- NiCuS4 (C2/c): PET-OMat-S (machine-learned potential) (remark: doubtful: it includes the strain energy of another functional's geometry) ΔHf -0.1 eV per atom
- Cs2InCrI3Cl3 (Fmm2): hybrid DFT (HSE06) ΔHf -1.4 eV per atom
- Ca2LaInSe4 (P2/m): DFT (r2SCAN) ΔHf -1.9 eV per atom
- Sn2SbTeSe3 (C2): DFT (r2SCAN) ΔHf -0.3 eV per atom
- CsAuClF2 (C2/m): hybrid DFT (HSE06) (remark: doubtful: it relaxed to a cell whose proportions differ from the given one's by over 8%) ΔHf -1.6 eV per atom
- ordered Li2SiSe1.5S1.5 (P1): hybrid DFT (HSE06) (remark: doubtful: it includes the strain energy of another functional's geometry) ΔHf -1.1 eV per atom
- ordered Cu2Zn0.5Cd0.5AlTe4 (Amm2): BLYP (remark: doubtful: it includes the strain energy of another functional's geometry) ΔHf -0.4 eV per atom
- Cs2La2SnPbF12 (P3): PET-MAD-S 1.6 (machine-learned potential) ΔHf -3.5 eV per atom